Calculated properties

PBEsol predicts that MoRu4Ni3 (Pmm2) has a density of states N(E) averaged over approximately EF ± 0.4 eV of 1.174 states/eV per atom, a GH of 114.9 GPa, a polycrystalline Young's modulus (Hill) of 304.1 GPa, a Poisson's ratio from the Hill-averaged bulk and shear moduli of 0.324, a polycrystalline longitudinal sound velocity of 6.278 km s⁻¹ and a polycrystalline transverse sound velocity of 3.206 km s⁻¹. PBEsol predicts that Cu₂Cr₃TaS₈ (P2/m) (remark: not the ground state) has a density of states N(E) averaged over approximately EF ± 0.4 eV of 0.335 states/eV per atom, a spin polarization ratio near the Fermi energy of 31.21 % and a largest on-site spin moment of 2.598 Bohr magnetons. r2SCAN predicts that Pt_Mo× in Ti₃Mo₂Pt (P4/mmm) (periodic cell with 24 atoms) has a density of states N(E) averaged over approximately EF ± 0.4 eV of 0.784 states/eV per atom. SOGGA11 gives a neutral Ca vacancy in Ca2MgZn3 (P63/mmc) (36-atom cell) a density of states N(E) averaged over approximately EF ± 0.4 eV of 0.543 states/eV per atom.